Calculated properties

Formula, Symmetry, Case, Method, Remark, Result
sinoite (disilicon dinitride oxide), -, "fluorine substituting for oxygen neighboring a nitrogen-on-oxygen antisite defect, charge +1, spin 1/2, about Cs symmetry, nucleus: Si with 4 N at 1.70 to 1.74 Å, 1.7 Å from the atom with the most spin, mean of 2 alike", HSE06 hybrid DFT, the isotropic part lacks core polarization, isotropic hyperfine constant a(²⁹Si) 32.6 MHz; b(²⁹Si) (A∥ = a + 2b) -0.93 MHz
AlCu3, Pmmn, "unsupported 0.45-nm-thick nanosheet with (001) faces, made, with the a axis shorter than b, 4 atomic layers, both faces Al/Cu-terminated and cut 0.77 Å above the next Cu layer, 300 K, current along [100]", PBEsol on rescaled r2SCAN geometries, not checked against measurements, ballistic Landauer conductance per unit width at μ − E_F = -0.2 eV 6.41 G₀/nm; ballistic Landauer conductance per unit width at μ − E_F = -0.1 eV 6.86 G₀/nm; ballistic Landauer conductance per unit width at μ − E_F = +0.1 eV 7.07 G₀/nm; ballistic Landauer conductance per unit width at μ − E_F = +0.2 eV 7.19 G₀/nm
amorphous Ga-Zn oxide (Ga:Zn = 2:1), -, "O atom (of a hydroxyl; neighbours Ga at 1.91 Å (which has 5 O), Zn at 1.93 Å (4 O); H at 0.984 Å; 0.98 Å from the defect) at interstitial H (charge +1; as a hydroxyl; nearest metals Ga at 2.4 Å, Ga at 2.5 Å, Zn at 2.5 Å, Ga at 2.6 Å and Ga at 3.4 Å)", r2SCAN meta-GGA, "not checked against measurements; a learned potential made the glass; includes a lasting rearrangement of the glass; without the cell's charged background, about 0.2 eV higher per unit of positive charge; with the core hole its sign may differ", initial-state chemical shift of the O 1s binding energy from its mean in the defect-free film -0.08 eV; initial-state ΔBE(O 1s) vs. the same atom without the defect 0.13 eV
ZnF2(110), -, "reaction Zn(OiPr)2* → Zn vacancy + Zn(OiPr)2(g) at a top Zn atom (originally bonded to 5 F), 1.65 nm² cell", rev-vdW-DF2//r2SCAN+rVV10, not checked against measurements; a state may be metastable, E_des of the etch product 3.53 eV
hydroxylated α-Al2O3(0001) surface with 15.3 bridging OH groups per nm², -, "band of the O-H stretch of hydrogen-bonded OH bonded to two Al (the 2nd highest in wavenumber of 4 such; one mode per cell) at the reacting site after the step O-H* + (O)2HfCl2* → (O)3HfCl* + HCl (earlier: HfCl4 binds at O-H and loses Cl as HCl, then the grafted group loses Cl as HCl to another O-H), 1.4 nm² cell", rev-vdW-DF2, such values missed their lab check in r2SCAN+rVV10; the product may have lower forms, harmonic vibrational frequency 3623 1/cm
BN, F-43m, "C on N's site next to a vacancy of N, charge +1, spin 1/2, about Cs symmetry, nucleus: B with 1 C at 1.49 Å and 2 N at 1.50 Å, 2.94 Å from the atom with the most spin", HSE06 hybrid DFT, in a test radical the isotropic part was over 25% off the all-electron value, ¹¹B isotropic HFCC 4.65 MHz; axial part b of the boron-11 hyperfine tensor (where A∥ = a + 2b) 4.84 MHz
silicon carbide, P6_3mc, "substitutional O on the C site at the C-core 90° Shockley partial in the basal plane, 4H polytype, Burgers vector 1/3⟨1-100⟩, line along ⟨11-20⟩, glide plane (0001), core structure: glide set, with the single-period reconstruction, one defect per 12.3 Å of line", HSE06 on r2SCAN geometries, "the same calculation in r2SCAN missed its lab check in Si; the clean core has a lower form, which was corrected for", "defect–dislocation binding energy at E_F = E_V + 0.51 eV, positive for attraction 0.87 eV; defect–dislocation binding energy at E_F = E_V + 2.61 eV, positive for attraction 4.30 eV"
rhombohedral BTO, -, palladium interstitial, r2SCAN meta-GGA, -, "net atomic charge of Pd from Bader analysis, defect charge state +4 1.04 e; net atomic charge of Pd from Bader analysis, defect charge state +3 0.94 e; net atomic charge of Pd from Bader analysis, defect charge state +2 0.78 e; net atomic charge of Pd from Bader analysis, defect charge state +1 0.49 e; net atomic charge of Pd from Bader analysis, defect charge state 0 0.16 e"
amorphous form of InGaZnO4, -, "O atom (bonded to 1 In, 1 Ga and 2 Zn; 3.64 Å from the defect) at an O vacancy (charge +2; the missing O was bonded to 1 In, 1 Ga and 2 Zn; nearest metals Zn at 1.9 Å, Ga at 2.0 Å, Zn at 2.4 Å, In at 2.5 Å and Ga at 3.2 Å)", HSE06 on r2SCAN geometries, such values missed their lab check; a learned potential made the glass, electric quadrupole coupling constant C_Q of the O-17 nucleus 1.87 MHz
amorphous oxide of Ga and Zn in the atomic ratio 5:1, -, "Ga atom (bonded to 4 O; 3.90 Å from the defect) at an O vacancy (charge 0; the missing O was bonded to 2 Ga and 1 Zn; nearest metals Ga at 1.6 Å, Ga at 1.6 Å, Zn at 2.3 Å, Ga at 2.9 Å and Ga at 3.2 Å)", LAK on r2SCAN geometries, such values missed their lab check; a learned potential made the glass, ⁷¹Ga quadrupole coupling constant (C_Q) -11.1 MHz
MgSe4Zn3, P-43m, "titanium substituting for zinc, an ordered alloy", r2SCAN with HSE06 band edges, this method missed its lab check, highest stable charge state 2 e; q_min (lowest stable charge state) 0.00 e
β-Si3N4(0001) surface with 6.0 F atoms and 6.0 NH groups per nm², -, "etch step (*N)2SiF2 + FNO(g) → (*N)SiF3 + *N(NO) (FNO breaking the Si-N back bond; once the site has reacted with 1 HF; the site also has a dative bond to *NH2), 1.50 nm² cell", transition-state theory on rev-vdW-DF2//r2SCAN+rVV10, r2SCAN+rVV10 missed its lab check on barriers; a lower path may exist, log10(r/s⁻¹) for barrier crossing per vacant site from the gas at 1 Torr and 25 °C -6.2; log10(r/s⁻¹) for barrier crossing per vacant site from the gas at 1 Torr and 250 °C -3.3; log10(r/s⁻¹) for barrier crossing per vacant site from the gas at 1 Torr and 600 °C -1.5; log10 of the rate constant in s⁻¹ for reaction from the adsorbed state at 25 °C 0.0; log10 of the rate constant in s⁻¹ for reaction from the adsorbed state at 250 °C 4.5; log10 of the rate constant in s⁻¹ for reaction from the adsorbed state at 600 °C 6.9